Crystal; Case; Method; Remark; Hole capture cross-section σp at room temperature via direct multiphonon emission, defect charge q = 0 before capture [cm²]; Hole capture cross-section σp at 150 K via direct multiphonon emission, defect charge q = 0 before capture [cm²]; Hole capture cross-section σp at 450 K via direct multiphonon emission, defect charge q = 0 before capture [cm²]; Direct multiphonon hole capture coefficient at room temperature for the defect in charge state 0 [cm³/s]; Thermal activation energy of σp near 300 K, hole capture by the defect in charge state 0 [eV]
β-silicon nitride; P_N center, on N bonded to 3 Si at 1.73 Å on average, magnetization 1 μB per cell at charge +1 and 0 μB per cell at charge 0, not the lowest-energy form at charge 0; HSE06 + one-dimensional multiphonon theory; "one charge is never the lowest (negative U); such values missed their lab check badly, and real capture can be far faster"; 2e-18; 2e-18; 3.1e-18; 2.3e-11; 0.02